GGA-PBEsol gives Fe$_2$MnNi$_2$Pd in P4mm a bulk elastic modulus of 177 GPa.
EAM (force field) gives CoCu3Al3 in R3m (remark: doubtful: it relaxed to a cell whose proportions differ from the given one's by over 8%) a bulk elastic modulus of 90 GPa.